DFT results

crystal & symmetry & case & experiment & functional & bulk modulus B_0 [GPa] \\
\hline
Co3(AsO4)2 & P2_1/c & - & - & r²SCAN+U & 93 \\
Ga2SnO4 & Ama2 & - & - & r²SCAN & 61 \\
Mn2Pd9Bi & P4/mmm & - & - & r²SCAN & 154 \\
Sc5As4Te & Immm & - & - & r²SCAN & 86 \\
GeMoO4 & I4_1md & - & - & r²SCAN & 248 \\
zinc-blende GaSb & F-43m & - & bulk modulus = 56 GPa (zincblende) & r²SCAN+rVV10 & 56 \\
AcAgBi2 & P4/nmm & - & - & r²SCAN+rVV10 & 58 \\
Cr4Al & I4/m & without spin polarization & - & r²SCAN & 235 \\
Mo2Ni3Ge & P63/mmc & - & - & GGA-PBEsol & 260 \\
CaCuF4 & I4/mcm & - & - & r²SCAN+U & 88 \\
kesterite Ag2ZnGeS4 & I-4 & - & - & r²SCAN & 66 \\
CaAcZn2 & Fm-3m & - & - & r²SCAN & 41 \\